Calculated properties

compound & symmetry & method & calculated energy gap [eV] \\
\hline
Li3Ce3PaS8 & R-3m & HSE06 & 1.40 \\
K2NiCr2Se6 & C2/m & HSE06 & 0.88 \\
Sc2RuGe & #123 & r2SCAN & 0.00 \\
LiMgBr3 & #12 & HSE06 & 5.57 \\
C12H16N2O2S & #2 & HSE06 & 4.75 \\
ZnPtAsO6 & #163 & HSE06 & 0.00 \\
Bi3O2S3 & I4/mmm & HSE06 & 0.84 \\
Cu10Ge3 & #173 & r2SCAN & 0.00 \\
CrF3 (chromium(III) fluoride) & #12 & r²SCAN+U+rVV10 & 3.53 \\
Ag3SbBr2Cl6 & #12 & HSE06 & 1.13 \\
CeCdAsO & #129 & HSE06 & 1.82 \\
Na2FeF6 & #139 & HSE06 & 1.79 \\
Cs2TlTiOF5 & #107 & HSE06 & 5.08 \\
Ba2CeTcO6 & #225 & HSE06 & 2.34 \\
CsIn3 & #119 & GW (G0W0 from HSE06) & 0.31 \\
NaBiP4O12 & #14 & HSE06 & 6.27 \\